Computed values

At the PBEsol on HSE06 geometries level, the vacancy-Ti pair (V(O)–Ti(Zr)) in m-O₂Zr (charge 0, spin 1, on the O site with 3 Zr at a mean 2.09 Å, about C1 symmetry, nucleus: Zr with 6 O at 2.03 to 2.26 Å, 3.39 Å from the atom with the most spin) (remark: hardly checked against measurements for such a metal; the isotropic part is numerically unsure by about 3 MHz; the isotropic part lacks core polarization) shows a ⁹¹Zr isotropic hyperfine coupling constant of -8.63 MHz.